Computed values

initially clean Al(110) with 1.1 O atoms added per nm², recoil ejection of Al from the surface, Al kicked along the outward surface normal with 5.551 eV, bonded by 6 Al-Al and 1 Al-O bonds, 0.43 Å beneath the topmost atom, 0.90 nm² supercell, T = 0 K, single trajectory; r2SCAN molecular dynamics; force pulling the Al back (at 73.67 fs): 1.03 eV/Å; force pulling the Al back (at 91.44 fs): 0.50 eV/Å; force pulling the Al back (at 112.44 fs): 0.31 eV/Å